Computed values

Compound, System, Functional, Remark, Result
fluorinated wurtzite ZnO(10-10) with 11.9 F/nm², "ligand transfer F* + TiBr4 → Br* + TiFBr3, which hands Br to a top Zn atom (originally bonded to 4 F and 1 O), cell area 1.34 nm²", HSE06-D3(BJ)//r2SCAN+rVV10, "not checked against measurements; a ligand has nearly transferred in the adsorbed state; the surface is metastable, as it has a lower form", E_ads before reaction (negative = bound) -1.78 eV
"OH-terminated SiO₂(101) (α-cristobalite, single silanols, 4.9 OH nm⁻²)", "etch step (*NH)SiF3 + HCl(g) → *NH2 + SiClF3(g) (HCl breaking the last Si-N back bond), in-plane cell area of 1.63 nm²", rev-vdW-DF2//r2SCAN+rVV10, not checked against measurements; the reference surface relaxed to a lower form, adsorption energy E_ads before reaction (negative = exothermic) -0.39 eV; E(separated products) − E(separated reactants) -0.05 eV; ΔE (separated reactants → adsorbed products) -0.30 eV; E_des of the gaseous product 0.25 eV